Simulation summary

Task: estimate the hybrid DFT (HSE06) result for a neutral Pb-on-Bi antisite in rhombohedral PbBi₂S₄ [#166] (28-atom cell, μi = μi(pure element)) (remark: doubtful: it includes the strain energy of another functional's geometry).
Answer: E_form 0.7 eV

Task: estimate the hybrid DFT (HSE06) result for the (010) surface of Pd2B [Pnnm] (10.2 Å film) (remark: doubtful: it includes the strain energy of another functional's geometry).
Answer: E_surf 1.6 J/m^2

Q: What does DD-RSH-CAM give for monoclinic Cd₅HgS₆ [#3]?
A: The theoretical largest energy gap near the Fermi level is 2.072 eV and the theoretical energy separation between the highest filled and lowest empty states is 2.072 eV.

Q: What does optB88-vdW give for La on the Y site (5-fold site) in orthorhombic Y₅Co₂Si [#69] (1 of 20 replaced)?
A: The density of states within about 0.4 eV of the Fermi energy is 0.981 states/eV per atom.

Task: estimate the vdW-DF-cx result for Sc on the Al site in tetragonal Pt₃Al [#127] (1 of 8 replaced) (remark: doubtful: it includes the strain energy of another functional's geometry).
Answer: substitutional energy -1.1 eV

Q: What does vdW-DF-C09 give for cubic Rh₂NiGe [#225] (remark: doubtful: it includes the strain energy of another functional's geometry)?
A: The formation energy from the elements is -0.3 eV/atom.

Q: What does vdW-DF3-opt2 give for a neutral Rh-on-vanadium antisite in orthorhombic VRh₂Pt [#40] (32-atom host supercell)?
A: The density of states within about 0.4 eV of the Fermi energy is 0.994 states/eV per atom.

Q: What does DFT-PBEsol give for orthorhombic Zr₂MoSi₆ [#21]?
A: The lowest zone-center optical phonon frequency (negative if imaginary) is 118.8 cm^-1.

Q: What does r²SCAN+D3(BJ) give for the rhombohedral BaSnO₃ (112̄0) surface [#148] (t_film = 5.7 Å)?
A: The IP is 5.6 eV.
In experiments on BaSnO3 (Pm-3m), the ionisation energy is 7.01 eV.

Q: What does DFT (LDA) give for a neutral Rb-on-Ca antisite in tetragonal Rb₂CaCl₂I₂ [#139] (35-atom host supercell)?
A: The net magnetic moment of the simulation cell (spin only) is 0.915 μ_B and the largest atomic spin magnetic moment is 0.160 μ_B.

Q: What does rVV10 give for purple plague (AuAl₂) [#225] (remark: doubtful)?
A: The density of states within about 0.4 eV of the Fermi energy is 0.342 states/eV per atom.

Task: estimate the DFT-PBEsol result for the monoclinic Ca₂RhF₈ (001) surface [#12] (t_film = 8.5 Å).
Answer: IP 6.1 eV

Q: What does DFT (r2SCAN) give for Se substituting for Te (site 2 of 5) in La4SbTe7 [P-4m2] (1 in 14)?
A: The unit-cell edge length a is 4.501 Å, the c is 18.80 Å, the ⟨d⟩ from the doped site to its 8 NNs is 3.256 Å and the relative variation of the volume per atom is -1.230 %.

Task: estimate the DFT (r2SCAN) result for monoclinic Cs₂BaCd₂O₄ [#12].
Answer: formation energy from the elements -1.6 eV/atom

Task: estimate the hybrid DFT (HSE06) result for the (010) surface of KLiBr2 [Cmcm] (7.2 Å film).
Answer: theoretical Eg^dir 5.031 eV

Task: estimate the mBEEF result for Hf on the vanadium site in cubic TiV₄W [#216] (1 of 16 replaced).
Answer: density of states within about 0.4 eV of the Fermi energy 1.226 states/eV per atom

Q: What does r²SCAN+SOC give for the hexagonal Ba₃RuN₃ (0001) surface [#176] (t_film = 10.9 Å)?
A: The CBM depth below vacuum is 2.3 eV.

Task: estimate the HSE03 result for the (110) surface of Ni2CuAl3 [P4/mmm] (4.1 Å film).
Answer: theoretical band gap 0.0 eV

Q: What does DFT (r2SCAN) give for the (110) surface of RhNiCuGa [F-43m] (4.1 Å film)?
A: The E_surf is 1.9 J/m^2.

Task: estimate the TM result for a neutral Ga-on-P antisite in rhombohedral Ga₄Al₂PAs₅ [#146] (48-atom cell, μi = μi(pure element)) (remark: doubtful: it includes the strain energy of another functional's geometry).
Answer: E_form 2.4 eV

Q: What does HISS give for the (110) surface of Rh2NiAl [Fm-3m] (10.4 Å film)?
A: The theoretical band gap is 0.0 eV.

Q: What does TPSSh give for tetragonal AgAu₂VSe₄ [#111]?
A: The theoretical band gap is 1.0 eV.

Q: What does DFT (r2SCAN) give for monoclinic TiCr₃C₂N₂ [#12]?
A: The atomic volume is 9 Å³/atom.

Task: estimate the DFT-PBEsol result for tetragonal HgTe [#136].
Answer: formation energy from the elements -0.1 eV/atom
As measured, HgTe (F-43m) has a formation enthalpy of -33.89 kJ/mol, or -0.1756 eV/atom.